Calculated properties

HfZrIn [P4/nmm, tetragonal], -3.6% biaxial (110) strain at constant perpendicular cell length / r²SCAN / average distance from each atom to its closest neighbor: 2.870 Å / minimum first-shell distance around Hf: 2.870 Å / longest Hf–neighbour distance in the first coordination sphere: 3.266 Å
BaPbLu$_{4}$O$_{8}$ [Amm2, orthorhombic], +3% biaxial (001) strain at constant perpendicular cell length / r²SCAN / average distance from each atom to its closest neighbor: 2.282 Å / minimum first-shell distance around Pb: 2.383 Å / longest Pb–neighbour distance in the first coordination sphere: 2.383 Å
ScTaN$_{2}$O [Pmc2$_{1}$, orthorhombic], with the lattice vectors of YTaN$_{2}$O / r²SCAN / average distance from each atom to its closest neighbor: 2.017 Å / Sc-site bond length averaged over the 6 nearest neighbours: 2.374 Å
TiRuCuSn [I$\bar{4}$m2, tetragonal], with the lattice vectors of TiRuIrSn / PBEsol / average distance from each atom to its closest neighbor: 2.728 Å / Cu-site bond length averaged over the 12 nearest neighbours: 2.808 Å
Mg$_{2}$ZnAs$_{2}$ [P3m1, trigonal], -2.25% biaxial (0001) strain at constant perpendicular cell length / r²SCAN / average distance from each atom to its closest neighbor: 2.562 Å / minimum first-shell distance around Zn: 2.494 Å / longest Zn–neighbour distance in the first coordination sphere: 2.919 Å
RbBeCl$_{3}$ [Cmc2$_{1}$, orthorhombic], +2.4% axial strain along [001] at fixed cross-section / r²SCAN / average distance from each atom to its closest neighbor: 2.277 Å / minimum first-shell distance around Rb: 3.371 Å / longest Rb–neighbour distance in the first coordination sphere: 3.880 Å
Ti$_{2}$PdTe$_{3}$Se$_{3}$ [R3, rhombohedral], with the lattice vectors of PdPt$_{2}$Te$_{3}$Se$_{3}$ / r2SCAN+rVV10 / average distance from each atom to its closest neighbor: 2.574 Å / Ti-site bond length averaged over the 6 nearest neighbours: 2.653 Å
KGaH [R$\bar{3}$m, rhombohedral] / r²SCAN (remark: doubtful) / average distance from each atom to its closest neighbor: 2.057 Å
MoN$_{2}$ (molybdenum dinitride) [P6$_{3}$/mmc, hexagonal], +2.4% axial strain along [1$\bar{1}$00] at fixed cross-section / r²SCAN / average distance from each atom to its closest neighbor: 1.624 Å / minimum first-shell distance around N: 1.387 Å / longest N–neighbour distance in the first coordination sphere: 1.387 Å
AlBN$_{2}$ [R3m, rhombohedral], [1$\bar{1}$00]–[0001] shear strain: +2.25% / r²SCAN / average distance from each atom to its closest neighbor: 1.650 Å / minimum first-shell distance around N: 1.519 Å / longest N–neighbour distance in the first coordination sphere: 1.875 Å
beta1-Cu3Al [Fm-3m], +2% biaxial strain in the (111) plane, other dimensions held / r²SCAN / average distance from each atom to its closest neighbor: 2.504 Å / minimum first-shell distance around Cu: 2.503 Å / longest Cu–neighbour distance in the first coordination sphere: 2.549 Å
GeSn5C2 [R3m] / r²SCAN (remark: doubtful: two programs disagree under PBEsol) / average distance from each atom to its closest neighbor: 2.412 Å / a: 3.563 Å / unit-cell parameter c: 48.66 Å
MgGeP2 [I-42d], +0.75% shear strain between [100] and [001] / HSE06 / average distance from each atom to its closest neighbor: 2.382 Å / minimum first-shell distance around Ge: 2.328 Å / longest Ge–neighbour distance in the first coordination sphere: 2.334 Å
C54-titanium disilicide, +1.6% biaxial (100) strain at constant perpendicular cell length / r²SCAN / average distance from each atom to its closest neighbor: 2.558 Å / minimum first-shell distance around Ti: 2.580 Å / longest Ti–neighbour distance in the first coordination sphere: 2.829 Å
Cs$_{4}$ZnP$_{2}$ [R$\bar{3}$m, rhombohedral], +1.6% biaxial (0001) strain at constant perpendicular cell length / r²SCAN / average distance from each atom to its closest neighbor: 3.028 Å / minimum first-shell distance around Cs: 3.536 Å / longest Cs–neighbour distance in the first coordination sphere: 3.821 Å
VRh [Pmma, orthorhombic], with the lattice vectors of CrRh / PBEsol / average distance from each atom to its closest neighbor: 2.526 Å / V-site bond length averaged over the 12 nearest neighbours: 2.596 Å
NiRu [P4/mmm], on the lattice of NiPt / r²SCAN / average distance from each atom to its closest neighbor: 2.621 Å / Ru-site bond length averaged over the 12 nearest neighbours: 2.650 Å
YGaOSe$_{2}$ [P4/nmm, tetragonal], with the lattice vectors of YInOSe$_{2}$ / HSE06 / average distance from each atom to its closest neighbor: 2.374 Å / Ga-site bond length averaged over the 6 nearest neighbours: 2.704 Å
hexagonal lanthana [P$\bar{3}$m1, trigonal], +2.4% biaxial (10$\bar{1}$0) strain at constant perpendicular cell length / r²SCAN / average distance from each atom to its closest neighbor: 2.459 Å / minimum first-shell distance around La: 2.390 Å / longest La–neighbour distance in the first coordination sphere: 2.800 Å
Hg$_{3}$Zn$_{4}$Se$_{7}$ [R3, rhombohedral], with the lattice vectors of Cd$_{3}$Zn$_{4}$Se$_{7}$ / HSE06 / average distance from each atom to its closest neighbor: 2.506 Å / Hg-site bond length averaged over the 4 nearest neighbours: 2.655 Å
Ti2N [P-3m1], +1.2% shear strain between [11-20] and [1-100] / r²SCAN / average distance from each atom to its closest neighbor: 2.079 Å / minimum first-shell distance around N: 2.079 Å / longest N–neighbour distance in the first coordination sphere: 2.100 Å
2H-tungsten diselenide, [11$\bar{2}$0]–[0001] shear strain: +5.4% / r2SCAN+D3(BJ) / average distance from each atom to its closest neighbor: 2.527 Å / minimum first-shell distance around W: 2.527 Å / longest W–neighbour distance in the first coordination sphere: 2.532 Å
CdBe$_{4}$S$_{2}$Se$_{3}$ [Imm2, orthorhombic], +3% axial strain along [010] at fixed cross-section / r²SCAN / average distance from each atom to its closest neighbor: 2.247 Å / minimum first-shell distance around Cd: 2.615 Å / longest Cd–neighbour distance in the first coordination sphere: 2.622 Å
Mg$_{2}$Hg$_{2}$S$_{3}$Se [R3m, rhombohedral], -3% biaxial (11$\bar{2}$0) strain at constant perpendicular cell length / HSE06 / average distance from each atom to its closest neighbor: 2.454 Å / minimum first-shell distance around Mg: 2.405 Å / longest Mg–neighbour distance in the first coordination sphere: 2.525 Å